DFT results

TiMo3Se4Te4 (#156), Se-site S (site 2 of 4), substitution level 1/12; LDA (remark: doubtful: it includes the strain energy of another functional's geometry); substitutional energy -0.48 eV
FeCo6Ni2 (#12); optB88-vdW; density of states N(E) averaged over approximately E_F ± 0.4 eV 1.105 states/eV per atom; near-E_F spin polarization -58.71 %; maximum spin magnetic moment on a single atom 2.640 μB
Pd2PtGe2 (Cmc21), (100) surface, 7.6 Å film; r2SCAN; WF 4.76 eV
LaY4P5 (#71); r2SCAN+SOC; formation energy from the elements -1.86 eV atom⁻¹
TiTaW4 (#65), (100)-oriented surface, film thickness 4.5 Å; PBEsol; density of states N(E) averaged over approximately E_F ± 0.2 eV 1.473 states/eV per atom
TaNb3SeS11 (Pm); rev-vdW-DF2; V/N 18.8 A^3/atom
stannite Cu2CdSnS4 (#121), Cd-site Pt, substitution level 1/4; HISS (remark: doubtful: the run may have ended in a false, metastable or unconverged electronic or spin state); theoretical maximum gap around the Fermi energy 0.207 eV; theoretical highest occupied to lowest unoccupied eigenvalue gap 0.000 eV; vs measured: undoped Cu2CdSnS4 (stannite, I-42m): band gap 1.24 eV (300 K, direct, average or recommended value)
RuNi2Al3 (#164), Al-site Si (next to 6 Ni and 2 Ru), substitution level 1/18; PBEsol; substitutional energy 0.16 eV